HSE06+D3 predicts that C₆H₁₆O₄P₂ (P1̄) (at 8 GPa) has a theoretical Eg^dir of 5.351 eV.